{"compound": "Ti2VTe4", "space_group": "No. 2", "system": "ε_biax = +1.6% in the (001) plane", "method": "PBEsol", "density of electronic states g(E) within roughly 0.4 eV on either side of the Fermi level [states/eV per atom]": 0.768, "largest atomic spin magnetic moment [μB]": 1.872, "total energy per atom referenced to zero strain [meV/atom]": 3.477, "mean in-plane normal stress in the tension-positive convention [GPa]": 1.449}
{"compound": "MnOsSi2", "space_group": "No. 4", "system": "12 GPa", "method": "PBEsol", "density of electronic states g(E) within roughly 0.2 eV on either side of the Fermi level [states/eV per atom]": 0.654, "spin polarization near E_F [%]": -23.26, "largest atomic spin magnetic moment [μB]": 0.610}
{"compound": "Pt7Ni4", "space_group": "No. 2", "method": "PBEsol", "mean atomic volume [Å^3/atom]": 13.5}
{"compound": "MgYNi4", "space_group": "No. 216", "system": "+2% [110] uniaxial strain", "method": "r²SCAN", "density of electronic states g(E) within roughly 0.2 eV on either side of the Fermi level [states/eV per atom]": 0.766, "total energy per atom referenced to zero strain [meV/atom]": 2.576, "uniaxial normal stress (compression negative) [GPa]": 3.074}
{"compound": "Hf3ZrC3N", "space_group": "No. 38", "method": "PBEsol", "formation energy [eV atom⁻¹]": -1.28}
{"compound": "Ba2TlPCl2", "space_group": "No. 187", "system": "ε_biax = +4.5% in the (0001) plane", "method": "HSE06@PBE", "calculated energy band gap [eV]": 0.99}
{"compound": "CoInCu4", "space_group": "No. 6", "method": "r²SCAN", "net magnetic moment μ [μB/atom]": 0.29}
{"compound": "Pb2BO3Br", "space_group": "P321", "method": "PBEsol", "electron band mass [m0]": 0.93}